First-principles data

1. Fe5Pt4Pd in P4/mmm, #123, (110) slab, 3.8 Å thick layer: DFT (PBEsol) magnetic moment per atom 1.8 μ_B/atom
2. Sn2SiSe2S2 in Cm, #8: TASK (remark: doubtful: the cells may differ in a second way, such as a distortion that only some of them made, so their differences needn't come from the stated change) computed band gap 2.2 eV
3. CoAlF6 in R-3, #148, mercury substitutional on aluminum (Hg_Al), 1 out of 4: DFT (r2SCAN) (remark: doubtful: the smearing may have much effect on the result) total spin moment per cell 16.83 μB
4. Ru2Al3 in I4/mmm: DFT (r2SCAN) density of states within about 0.4 eV of the Fermi energy 0.299 states/eV per atom
5. AuAl in Pnma, Ag substituting for Au, 6.25% Ag: MS-PBEl (remark: doubtful: the cells may differ in a second way, such as a distortion that only some of them made, so their differences needn't come from the stated change) density of states within about 0.4 eV of the Fermi energy 0.231 states/eV per atom
6. Fe3Ni4Ga in I4/mmm, #139, (100) slab, 5.3 Å thick layer: DFT (r2SCAN) workfunction 4.6 eV
7. Fe3N2 in Pnma, #62: DFT (r2SCAN) heat of formation 0.1 eV atom⁻¹
8. Pt4Ni4Ge5Si3 in Cm: AM05 density of states within about 0.4 eV of the Fermi energy 0.327 states/eV per atom
9. AgAl4InSe8 in P-42m, #111: evGW0@r2SCAN computed band gap 2.1 eV
10. CaScSe2 in R-3m, #166, (11-20) slab, 7.9 Å thick layer: hybrid DFT (HSE06) workfunction 2.6 eV
11. SnGe4C in I-4m2, #119, (100) slab, 5.7 Å film with H-terminated surfaces: HISS (remark: doubtful: this k-mesh is coarse for a metal) VBM depth below vacuum 4.3 eV
12. Zr3TiMo2N6 in C2/m, #12: DFT (PBEsol) heat of formation -1.2 eV atom⁻¹
13. MgLa3Bi5 in P63/mcm, Cd substituting for Bi (8-fold site), 1 in 20: DFT (PBEsol) ΔE_sub 0.4 eV
14. B2 PdAl, vanadium substitutional on aluminum, 1 out of 16: DFT (r2SCAN) (remark: doubtful) ΔE_sub 1.4 eV
15. AlB2P2Sb in P3m1, #156: DFT (PBEsol) computed band gap 0.2 eV
16. SrO3 in Aea2, (100) surface, 17.6 Å film: DFT (LDA) VBM depth below vacuum 4.3 eV
17. Ca3AsP2 in P-62m, Ga substituting for As, 1 in 6: DFT (r2SCAN) lattice parameter a 7.724 Å, lattice parameter c 5.821 Å, average distance from the impurity site to its closest neighbour 2.426 Å, relative change in volume per atom 0.631 %
18. Mg5Au4Ge in P4/mmm, (101) surface, 9.5 Å film: DFT (PBEsol) surface energy per unit area 1.1 J/m²
19. Ag2TaNbO6 in P4/mmm, #123: r2SCAN+rVV10 ΔH_mix relative to AgTaO3 (Pm-3m) and AgNbO3 (Pm-3m) 0.340 meV per atom
20. Fe2PtPd in P4/mmm, #123, (110) slab, 5.7 Å thick layer: DFT (r2SCAN) magnetic moment per atom 1.8 μ_B/atom
21. Ti4Nb2CN5 in C2/m, #12, chlorine substitutional on nitrogen (Cl_N) (site 3 of 3), 1 out of 15: hybrid DFT (HSE06) density of states within about 0.4 eV of the Fermi energy 0.293 states/eV per atom
22. WMo3Cu2Al10 in Cmmm, #65, neutral aluminum vacancy (V_Al) (next to 6 Al, 2 Cu, 3 Mo and 1 W), supercell size: 32 atoms, reference: pure elements: DFT (r2SCAN) ΔEf 3.3 eV
23. ScFe2Al4 in I4/mmm, neutral Sc vacancy, 28-atom cell: DFT (PBEsol) density of states within about 0.4 eV of the Fermi energy 0.570 states/eV per atom, spin polarisation in the vicinity of the Fermi level -17.03 %, total spin moment per cell 10.51 μB, maximum atom-resolved spin moment 1.509 μB
24. TaNbMo2C2 in P3m1, #156, neutral carbon vacancy (V_C) (next to 3 Mo and 3 Ta), cell size N_atoms = 24: hybrid DFT (HSE06) density of states within about 0.4 eV of the Fermi energy 0.407 states/eV per atom
25. YTiO3 in R3c, #161: DFT (r2SCAN) heat of formation -3.5 eV atom⁻¹
26. In2Al3P2As3 in Imm2, #44, (100) slab, 6.1 Å thick layer: DFT (r2SCAN) surface energy per unit area 0.8 J/m²
27. Sc2GeSe4 in I4_1/amd, #141, lead substitutional on germanium (Pb_Ge), 1 out of 4: TPSSh computed width of the largest electronic gap close to EF 1.218 eV, computed HOMO-LUMO gap 1.218 eV
28. rock-salt MnN in Fm-3m: DFT (r2SCAN) (remark: not the ground state) density of states within about 0.4 eV of the Fermi energy 0.390 states/eV per atom, spin polarisation in the vicinity of the Fermi level 40.49 %, maximum atom-resolved spin moment 3.482 μB [experimental value: MnN (θ, tetragonally distorted rocksalt, I4/mmm): ordered moment = 3.3 μB (for Mn, 298 K, neutron powder diffraction)]
29. ordered Si0.5Ge0.25Sn0.25 in Fmm2, #42, boron substitutional on silicon (B_Si), 1 out of 16: DFT (r2SCAN) (remark: doubtful) ΔE_sub 0.8 eV
30. Ca3Pd4Bi2 in C2/m, (001) surface, 8.9 Å film: DFT (r2SCAN) computed band gap 0.0 eV
31. AgZnGa in I4mm, #107, (110) slab, 12.2 Å thick layer: hybrid DFT (HSE06) computed band gap 0.0 eV
32. TaMo6 in R-3, #148, (11-20) slab, 5.9 Å thick layer: PET-OMat-S (machine-learned potential) surface energy per unit area 2.9 J/m²